Simulation summary

AlN, Ca(Al)–Ti(Al) pair, charge +1, spin 1/2, about C1 symmetry, nucleus: Ca with 5 N at 2.16 to 2.84 Å, part of the defect, 2.21 Å from the atom with the most spin by DD-PBE0 on HSE06 geometries (remark: the isotropic part lacks core polarization) -> ⁴³Ca Fermi contact coupling -17.1 MHz, anisotropic ⁴³Ca hyperfine constant b (A∥ = a + 2b) -8.58 MHz